## LuBiAl2O6 (P4/mmm)
SevenNet-0 (machine-learned potential) results
remark: without LO-TO splitting
ω_max(Γ): 830 1/cm